zinc blende gallium phosphide (F4̄3m), substitutional Ta impurity at the Ga site (TaGa) / DD-RSH-CAM / shortest Ta–P bond length, q = -1: 2.39 angstrom / distance of the Ta atom from the lattice site, charge -1: 0.09 angstrom